Compound; Space group; Case; Method; Remark; Result
amorphous InGaZnO_x (In/Ga/Zn molar ratio 1/3/6); -; O atom (neighbours Ga at 1.84 Å (which has 4 O), Zn at 2.00 Å (4 O), Zn at 2.03 Å (4 O), Zn at 2.04 Å (5 O)), undefected host, quenched structure no. 1, broadening width 1 eV, energies corrected to reproduce the experimental peak in ZnO; r2SCAN with a full core hole; "such values missed their lab check; a learned potential made the glass"; "O K-edge absorption threshold (taken at a cross-section of 0.25 Mb) 532.62 eV; center of mass of the O K-edge XAS spectrum between 528 and 548 eV 538.69 eV; photon energy hν of the single maximum in the O K-edge photoabsorption cross-section 537.2 eV"
La + Ta system (two neutral atoms in free space); -; state: lowest found, energy reference: free atoms; scalar-relativistic PBE0; "not checked against measurements; lacks spin-orbit coupling, which matters here"; "interatomic potential at 1.1 Å 192.4 eV; interatomic potential at 1.2 Å 123.8 eV; interatomic potential at 1.3 Å 79.41 eV; interatomic potential at 1.4 Å 50.57 eV; interatomic potential at 1.5 Å 31.14 eV; interatomic potential at 1.6 Å 18.32 eV"
a-InZnO (In:Zn = 1:1); -; "Zn atom (neighbours O at 1.94, 1.99, 2.07 and 2.21 Å; H at 1.78 Å; nearest metal In at 3.05 Å; 1.78 Å from the defect) at interstitial H (charge 0; as H on metal; nearest metals Zn at 1.7 Å, Zn at 1.8 Å, In at 2.4 Å, Zn at 3.2 Å and In at 3.3 Å)"; HSE06 on r2SCAN geometries; "a learned potential made the glass; the structure isn't a minimum in HSE06; this form is never the stable one in HSE06"; "atomic s spin population ρ_s in the PAW sphere -0.012 electrons; p-projected spin density integrated over the atomic PAW sphere 0.009 electrons; d-orbital spin population in the atom's PAW sphere 0.052 electrons"
rupture of the Si–N linkage upon OH⁻ attack on Si(OH)2F–NHSiH3 (a molecular model of silicon nitride) in aqueous media; -; explicit solvation by 3 further H2O, 1 mol dm⁻³ etchant, by an associative mechanism; ωB97M-V/SMD//B3LYP-D4; this method missed its lab check; "TS4 Gibbs energy ΔG referenced to the separate reactants at 25 °C (Si–N bond rupture) -2.5 kJ/mol; relative free energy of the product complex (PC) at 25 °C, with the sum of the isolated reactants set to zero -49.5 kJ/mol"
β-gallium sesquioxide; -; La-for-Ga substitution, RTA solution at 300 K for 1 × 10²⁰ charge-neutral defects per cm³ on octahedral gallium sites; r2SCAN + T-matrix and Boltzmann transport; this method missed its lab check; "phonon frequency at 50% cumulative lattice thermal conductivity 2.3 THz; phonon mean free path (MFP) at which cumulative κ reaches 50% of the total 38 nm"
low-density a-InGaZnO4 model with ρ = 5.24 g·cm⁻³; -; "In atom (bonded to 5 O; 3.21 Å from the defect) at an O vacancy holding one H (charge +1; as H on metal; the missing O was bonded to 2 In and 1 Ga; nearest metals In at 2.0 Å, Ga at 2.0 Å, In at 2.1 Å, Ga at 3.0 Å and In at 3.5 Å)"; LAK on r2SCAN geometries; "such values missed their lab check, which had only other elements; a learned potential made the glass"; ¹¹⁵In quadrupole coupling C_Q (eQV_zz/h) 219 MHz
Dy-doped, O-deficient tetragonal Hf0.5Zr0.5O2 (P42/nmc) with Dy on 18.8% of cation sites and compensating vacancies on 4.69% of O sites; -; no applied stress, one SQS realization with cell contents Hf13Zr13Dy6O61; LDA; "not checked against measurements; the tetragonal cell is distorted, and is tetragonal only on average; nearer to cubic than to tetragonal"; mean electronic dielectric constant 5.18
TiO2 in the rutile structure with Hf occupying 1 of the Ti sites in 8 formula units; -; (101) film coherently strained to MoO2, space group P1, axes of the ideal rutile cell, single domain at 0 K and constant strain; LDA; "the same calculation in r2SCAN+rVV10 missed its lab check; for one orientation of the dopants; the cell is polar, so this may be a frozen ferroelectric's response; r2SCAN+rVV10 missed a lab check of how strain shifts anatase's soft mode; undoped rutile TiO2 comes out much too soft"; "induced polarization along the film normal at E = 1 MV/cm (softer bias polarity) 14.11 μC cm⁻²; capacitive energy density at 1 MV/cm (E ⊥ film plane, softer bias direction) 6.31 J/cm³"
zinc-blende SiGe; -; Ta-for-Si substitution, chemically ordered alloy, total spin moment of 1 μ_B in the 0 charge state and 2 μ_B in the -1 charge state; HISS; such barriers missed their lab check, and real ones can be far lower; "classical electron capture barrier at charge 0 from the configuration coordinate diagram 1.96 eV; Marcus barrier for electron capture in charge state 0 1.89 eV"
free-standing (011) slab of nonpolar orthorhombic (Pbcn) ZrO2 with 8 cation layers; -; H2O adsorbed on both surfaces at 2 per 38 Å² each, indexed to lattice parameters 5.0, 5.6 and 5.2 Å; r2SCAN+rVV10; "the same calculation in HSE06 missed its lab check; the Pbcn crystal isn't quite a minimum; it may have no barrier to the lower form; sensitive to the arrangement of H; only metastable; the k-mesh can miss a band edge"; bulk-referenced ionization potential (average of the two surfaces) 7.22 eV
InP:Be (F-43m, N_Be = 6.1×10²⁰ cm⁻³, 3.12% of In sites); -; periodically arranged neutral impurities, cell dimensions from r2SCAN+rVV10 for the undoped crystal, no spin-orbit interaction; HSE06 on r2SCAN geometries; this method missed its lab check; calculated change in E_g with doping (host-like valence edge to host-like conduction edge) -0.011 eV
Sb-for-Si substitution at the (112)[1-10] symmetric tilt grain boundary in WSi2 with the C11b structure; -; Γ = 1/0.82 atoms/nm²; r²SCAN; "not checked against measurements; the solute relaxes over 1 Å off that site"; segregation energy at the most stable site, relative to a substitutional site in bulk WSi2 (negative = favorable segregation) -1.06 eV
substitutional Ag at the Pt site 4.0 Å below the Si-terminated PtSi(011) surface; -; axes chosen so that b < a < c; rev-vdW-DF2; this method missed its lab check on pure metals; substitutional formation energy E_form (Ag supplied by solid silver, Pt removed to solid platinum) 2.07 eV
amorphous In-Ga-Zn oxide (In:Ga:Zn = 1:3:2); -; "O atom (bonded to 1 Ga and 2 Zn; 3.01 Å from the defect) at an O vacancy (charge +2; the missing O was bonded to 3 Ga; nearest metals Ga at 2.3 Å, Ga at 2.6 Å, Ga at 2.8 Å, Ga at 2.8 Å and Zn at 2.9 Å)"; r²SCAN; "such values missed their lab check; a learned potential made the glass"; "C_Q (e²qQ/h) of ¹⁷O 5.70 MHz; asymmetry parameter η of the electric field gradient tensor 0.54"
conversion of adsorbed CH3CNCH3 and adsorbed oxygen into adsorbed CH3NCCH2 and adsorbed OH on Cu(111); -; -; harmonic transition-state theory on optB88-vdW//rev-vdW-DF2; the same calculation in rev-vdW-DF2 missed its lab check on barriers; "log10 of the forward rate constant in s⁻¹ at 200 °C, per site at unit coverages 5.3; log10 of the forward rate constant in s⁻¹ at 300 °C, per site at unit coverages 6.4; log10 of the forward rate constant in s⁻¹ at 400 °C, per site at unit coverages 7.2; common logarithm of the rate constant of the back reaction in s⁻¹ per site, at 300 °C and unit coverages 9.4"
Al,Ta-codoped polar orthorhombic HfO2 (Pca2₁) with 6.25% Al and 6.25% Ta on the cation sites; -; (001)-oriented film at -2% biaxial strain, single Hf28Al2Ta2O64 special quasirandom structure; r2SCAN+rVV10; -; "effective coordination number of aluminum 5.2; average first-shell bond length of Al 1.917 angstrom; effective coordination number of hafnium 6.8; average first-shell bond length of Hf 2.112 angstrom; effective coordination number of tantalum 6.6; average first-shell bond length of Ta 2.029 angstrom"
reaction NH* + O* → OH* + N* on Si-terminated CoSi2(111) precovered with 16.1 Si per nm²; -; slab cell with a surface area of 1.12 nm²; rev-vdW-DF2; "this method missed its lab check on clean surfaces' barriers; the surface itself rearranges"; E_TS − E(separately adsorbed products) 0.83 eV
gas-phase reaction [BaEt2]2 → 2 BaEt2; -; -; r2SCAN-D4//PBE0-D3(BJ); not checked against measurements; dissociation enthalpy ΔH at 298 K 196.9 kJ/mol
the gas-phase ligand exchange TaF5 + TiCl4 → TaClF4 + TiCl3F; -; -; r2SCAN-D4//ωB97X-D3(BJ); not checked against measurements; ΔH_rxn at 298 K 5.6 kJ/mol
C2H5* → CH3* + CH2* on Al/Rh-terminated RhAl(110); -; -; r2SCAN+rVV10//rev-vdW-DF2; the same calculation in rev-vdW-DF2 missed its lab check; reaction barrier measured from the adsorbed reactant 1.28 eV
hafnium zirconate; #2; H-for-O substitution, ordered alloy, 2i site coordinated by 1 Hf, 2 Zr and 1 O, mean distance 2.20 Å; DD-RSH-CAM; "the carriers may be the host's own; a charge may not be stable; this method missed its lab check"; "(+/0) donor level above the valence band 5.82 eV; (+/0) donor level below the conduction band 0.70 eV; (0/−) acceptor level above the valence band 5.97 eV; (0/−) acceptor level below the conduction band 0.55 eV"
freestanding (10-10)-oriented film of wurtzite ZnO (P63mc, 6 cation layers thick); -; 2×1 cell, with 1 × (O replaced by 2 Cl) on each face per 34 Å² cell; r2SCAN+rVV10; not checked against measurements; "polar displacement at the film center normalized to the bulk value (along the bulk polar direction) 100 %; in-plane cation–anion polar displacement magnitude δ_∥ at the film center 0.624 angstrom; out-of-plane polar displacement of cations relative to anions at the film centre (magnitude) 0.001 angstrom"
a-GaZnO (Ga:Zn = 1:5); -; O atom (bonded to 1 Ga and 2 Zn at 1.82 to 1.97 Å) (the higher in coupling of 2 such), quenched sample no. 1, free of defects; r2SCAN with semicore states; "such values missed their lab check; a learned potential made the glass"; C_Q (e²qQ/h) of ¹⁷O 5.27 MHz
alpha-SnO; P4/nmm; vacancy of O next to a vacancy of O, charge +2, atom: O with 4 Sn at 2.15 to 2.43 Å, 2.4 Å from the defect; PBEsol ΔSCF on r2SCAN geometries; such values missed their lab check; O 1s core-level shift relative to the perfect crystal 0.24 eV